First-principles data

Rb3Bi(PO4)2 (P-3m1) by r2SCAN → hole mass (in the ab plane) 1.8 m_e, hole mass (along c) 2.5 m_e
ilmenite-type NaMgCl3 by r2SCAN shifted to the HSE06 gap → refractive index at long wavelengths 1.65, electronic permittivity 2.71, refractive index at 589 nm 1.66, birefringence at long wavelengths 0.003, birefringence at 589 nm 0.004, Abbe number 50 [measured: NaMgCl3 (phase not stated): refractive index = 1.586 (at 589 nm, least principal value)]
BaScHS2 (P4/mmm) by r2SCAN → band centre from the valence band top (filled shells, S 3p) -1.88 eV
Cs2GaH3P4O14 (P21/c) by r2SCAN → elastic constant (C44) 20.7 GPa, elastic constant (C55) 21.0 GPa, elastic constant (C66) 12.9 GPa, elastic constant (C15) -0.8 GPa, elastic constant (C25) 8.4 GPa, elastic constant (C35) 5.4 GPa